Calculated properties

According to r²SCAN+rVV10, the band of the antisymmetric Mo-F stretch of F bonded to Mo (mixed with the Mo-O stretch of OH bonded to Mo; bend of OH bonded to two Al; the higher in wavenumber of 2 such; one mode per cell) at the reacting site after the step O-MoF5* + H2O → O-MoF4(OH)* + HF (earlier: MoF6 binds at O-H and loses F as HF) on hydroxylated (0001) surface of α-Al2O3 at a bridging OH coverage of 15.3 nm⁻² (1.4 nm² cell) (remark: not checked against measurements; the product may have lower forms; less sure, as it couples to atoms that were held) has an infrared intensity per cell for polarization perpendicular to the surface of 14 km/mol. At the r²SCAN+rVV10 level, the band of the scissor of SiH2 bonded to Cl and Si (one mode per cell) at the reacting site before the step SiH2Cl* → SiH* + HCl(g) (at two bonded surface atoms (Si-SiH2Cl and Si-H)) on otherwise H-covered Si(110) (1.3 nm² cell) (remark: not checked against measurements; this method's intensities are noisy on Si and Ge, and weak ones by twofold or more) shows an infrared intensity per cell for polarization perpendicular to the surface of 3.8 km/mol.